First-principles data

## CuAu-ordered Ga2SbAs in P-4m2
DFT (LDA) results
remark: doubtful: it includes the strain energy of another functional's geometry
excess enthalpy over a mechanical mixture of F-43m GaSb and F-43m GaAs: 28.91 meV/atom